DFT results

1. InGaZnO4 (amorphous), 24 Ga atoms, defect-free, quenched sample 8: r²SCAN (remark: not checked against measurements; a learned potential made the glass) standard deviation over atoms of the initial-state Ga 1s shift 0.28 eV, lowest initial-state Ga 1s binding-energy shift (relative to their mean) -0.55 eV, highest initial-state Ga 1s binding-energy shift (relative to their mean) 0.49 eV
2. amorphous In-Zn oxide (In:Zn = 1:3), Zn atom (neighbours O at 2.00, 2.05, 2.05 and 2.06 Å; nearest metal Zn at 2.59 Å; 2.32 Å from the defect) at an O vacancy (charge +1; the missing O was bonded to 2 In and 2 Zn; nearest metals Zn at 1.8 Å, Zn at 2.3 Å, In at 2.4 Å, In at 2.6 Å and Zn at 2.8 Å): HSE06 on r²SCAN geometries (remark: not checked against measurements; a learned potential made the glass; it may ionize in a larger cell; the isotropic part lacks core polarization; this form is never the stable one in HSE06) isotropic ⁶⁷Zn hyperfine coupling 100 MHz, principal ⁶⁷Zn hyperfine value (smallest in size) 92.0 MHz, principal ⁶⁷Zn hyperfine value (middle in size) 97.0 MHz, principal ⁶⁷Zn hyperfine value (largest in size) 110 MHz
3. Cu2O(100) with 5.6 bridging OH per nm² (a model of copper's native oxide), reaction Ru(tmm)(CO)3 → Ru(tmm)(CO)2* + CO (Ru(tmm)(CO)3 = tricarbonyl(trimethylenemethane)ruthenium) at a full inhibitor layer of (dimethylamino)trimethylsilane (bound by SiMe3(NMe2) + H* → SiC3H9* + C2H7N; 2.8 per nm²), less one molecule per cell,, 1.43 nm² cell, gas at 10 Pa: transition-state theory on optB88-vdW//r²SCAN+rVV10 (remark: not checked against measurements; with estimated vibrations) log10 of the net rate per site in s⁻¹, ignoring competing reactions (150 °C) -15.5, log10 of the net rate per site in s⁻¹, ignoring competing reactions (250 °C) -12.9, log10 of the net rate per site in s⁻¹, ignoring competing reactions (350 °C) -11.1
4. gas-phase dissociative ionization e⁻ + SbH2Ph → SbH2⁺ + Ph + 2 e⁻: ωB97M-V//ωB97X-D3(BJ) (remark: not checked against measurements) thermochemical threshold energy at 0 K 11.44 eV